DFT results

compound  space group  case  method  remark  result
HfO2  Pca21  Mg on Hf's site next to Ta on Hf's site, in its lowest form at each charge  DFT-HSE06  the supercell may bias an open shell's anisotropy; not checked against measurements  slope of the formation energy with tensile biaxial strain in the (001) plane (charge -2, Fermi level at the valence band top) 3 meV/%; slope of the formation energy with tensile strain under uniaxial stress along [100] (charge -2, Fermi level at the valence band top) 46 meV/%
praseodymium-doped HfO2 in the polar Pca2_1 phase, Pr on 18.8% of cation sites with compensating V_O on 4.69% of O sites  -  0 GPa, Hf26Pr6O61 quasirandom supercell, single configuration  r²SCAN+rVV10  the polar phase is strongly distorted  effective coordination number of Pr 6.9; mean bond length of Pr 2.394 Å; effective coordination number of Hf 6.5; mean bond length of Hf 2.129 Å; effective coordination number of O 3.3; mean bond length of O 2.152 Å